We ran HSE06 on a (001) slab of Sr-Ni-In compound SrNi2In2 (about 10 Å thick, orientation given in the ordered crystal's axes, with tin in place of the outermost indium) (remark: doubtful) and found that its density of states within about 0.2 eV of the Fermi level is 0.501 states/eV per atom.

When the (11-20) face of Ag-Cu-In compound Ag4CuIn3 in P3m1 (film 7.7 angstroms in thickness) is calculated with HSE12s (remark: doubtful), the density of states within about 0.2 eV of the Fermi level is 0.330 states/eV per atom.

We ran mBEEF on the Mg-Y-Pd compound Mg2YPd in Cmcm and found that its density of states within about 0.2 eV of the Fermi level is 0.552 states/eV per atom.

When the (11-20) surface of CoCuSn4 in R-3m (4.4 Å film) is calculated with r2SCAN, the density of states within about 0.2 eV of the Fermi level is 0.682 states/eV per atom.

When the (110) face of Sc-Zn-Al compound Sc3ZnAl2 in P4/mmm (film 9.3 angstroms in thickness) is calculated with HISS, the density of states within about 0.2 eV of the Fermi level is 0.456 states/eV per atom.

When the (001) face of Nb-Mo compound Nb2Mo in I4/mmm (film 14.6 angstroms in thickness) is calculated with WC, the density of states within about 0.2 eV of the Fermi level is 1.033 states/eV per atom.

We ran r2SCAN on the Gd-Ga compound GdGa2 in P6/mmm and found that its density of states within about 0.2 eV of the Fermi level is 0.353 states/eV per atom, its mean Fermi velocity is 6.487 10⁵ m/s, its spin polarisation near the Fermi level is -6.69 % and its largest spin moment on one atom is 7.206 μB.

When the (10-10) face of Sr-Ir-Zn compound SrIrZn2 in P6_3/mmc (film 7.4 angstroms in thickness) is calculated with MGGAC (remark: doubtful), the density of states within about 0.2 eV of the Fermi level is 0.345 states/eV per atom.

We ran r2SCAN-L on the Hf-Pt-Pd compound HfPtPd2 in Cmcm and found that its density of states within about 0.2 eV of the Fermi level is 0.274 states/eV per atom.

We ran PBEsol on MgCuP in P-62m and found that its density of states within about 0.2 eV of the Fermi level is 0.035 states/eV per atom, its shear modulus (Hill average) is 53.42 GPa, its Young's modulus (Hill average) is 136.9 GPa, its elastic constant C11 is 188.3 GPa, its elastic constant C12 is 66.31 GPa and its elastic constant C13 is 58.35 GPa.

We ran r2SCAN on the (110) face of Mg-Sc-Ni compound MgSc5Ni4 in P4/mmm (film 4.5 angstroms in thickness) and found that its density of states within about 0.2 eV of the Fermi level is 0.839 states/eV per atom.

We ran r2SCAN on the (0001) surface of Ti3Nb2Al2 in R-3m (20.0 Å film) and found that its density of states within about 0.2 eV of the Fermi level is 1.113 states/eV per atom.

When the (101) face of niobium gallium germanide (Nb4GaGe) in P4/mcc (film 4.0 angstroms in thickness) is calculated with r2SCAN+SOC, the density of states within about 0.2 eV of the Fermi level is 0.896 states/eV per atom.

We ran r2SCAN on the (11-20) face of indium gold antimonide (InAu2Sb) in P-6m2 (film 4.3 angstroms in thickness) (remark: doubtful) and found that its density of states within about 0.2 eV of the Fermi level is 0.559 states/eV per atom.

When the (001) surface of Pt2Pd5 in C2/m (18.2 Å film) is calculated with HSE06, the density of states within about 0.2 eV of the Fermi level is 1.107 states/eV per atom.

We ran r2SCAN+D3(BJ) on the (110) face of Ti-Ru-Al compound TiRu3Al2 in P4/mmm (film 8.5 angstroms in thickness) and found that its density of states within about 0.2 eV of the Fermi level is 0.661 states/eV per atom.

We ran HSE06 on a (0001) film of Ag4Cu (about 11 Å thick ({111} on the underlying cubic axes), with Au for the outermost Ag) and found that its density of states within about 0.2 eV of the Fermi level is 0.243 states/eV per atom.

When the (001) face of manganese nickel germanide (MnNiGe) in Pnma (film 3.5 angstroms in thickness) is calculated with HSE06, the density of states within about 0.2 eV of the Fermi level is 0.286 states/eV per atom, the spin polarisation near the Fermi level is -30.55 % and the largest spin moment on one atom is 4.270 μB.

We ran N12 on a (101) film of Lu2BiO2 (about 7 Å thick (on the ordered crystal's own axes)) and found that its density of states within about 0.2 eV of the Fermi level is 0.204 states/eV per atom.

When the (100) face of Ta-W compound TaW6 in I4/mmm (film 7.9 angstroms in thickness) is calculated with HSE06, the density of states within about 0.2 eV of the Fermi level is 0.715 states/eV per atom.

We ran r2SCAN+SOC on the (001) surface of BaAuGa in P213 (13.8 Å film) and found that its density of states within about 0.2 eV of the Fermi level is 0.444 states/eV per atom.

When the (10-11) surface of Hf10Ga6C in P-31m (8.7 Å film) is calculated with HSE06, the density of states within about 0.2 eV of the Fermi level is 0.607 states/eV per atom.

We ran PBEsol on the Ba-Ag-Al compound BaAg2Al2 in I4/mmm and found that its density of states within about 0.2 eV of the Fermi level is 0.609 states/eV per atom.

We ran HSE06 on a (101) slab of Mg-Hf-Zn compound Mg2HfZn3 (approximately 12 Å thick, {310} in cubic notation, with lithium replacing the outermost magnesium) and found that its density of states within about 0.2 eV of the Fermi level is 0.411 states/eV per atom.

We ran PBEsol+SOC on strontium gold copper germanide (SrAuCuGe2) in I-4m2 and found that its density of states within about 0.2 eV of the Fermi level is 0.326 states/eV per atom.

We ran optB88-vdW on the (100) face of Ru-Rh-Pt compound Ru2Rh3Pt4 in C2/m (film 21.8 angstroms in thickness) and found that its density of states within about 0.2 eV of the Fermi level is 1.408 states/eV per atom.

When the (110) face of Hf-Pd-Ag compound Hf2Pd3Ag in P4mm (film 9.7 angstroms in thickness) is calculated with r2SCAN, the density of states within about 0.2 eV of the Fermi level is 0.579 states/eV per atom.

When a (100) slab of Ir-Al compound Ir4Al (approximately 9 Å thick, {310} in cubic notation, with cobalt replacing the outermost iridium) is calculated with HSE06, the density of states within about 0.2 eV of the Fermi level is 0.438 states/eV per atom, the spin polarisation near the Fermi level is -0.38 % and the largest spin moment on one atom is 2.244 μB.

When Ta8Nb in I4/mmm is calculated with r2SCAN, the density of states within about 0.2 eV of the Fermi level is 1.327 states/eV per atom.

When a Ti3Ir2CuGaAl2(010) slab in Amm2 (film 12.4 angstroms in thickness) is calculated with r2SCAN, the density of states within about 0.2 eV of the Fermi level is 0.638 states/eV per atom.

When the (11-20) face of niobium vanadium carbide (NbV2C2) in R-3m (film 9.0 angstroms in thickness) is calculated with HSE03, the density of states within about 0.2 eV of the Fermi level is 0.518 states/eV per atom.

We ran r2SCAN+SOC on the (11-20) face of Y-Au-Zn compound Y3AuZn2 in P-3m1 (film 7.5 angstroms in thickness) and found that its density of states within about 0.2 eV of the Fermi level is 0.943 states/eV per atom.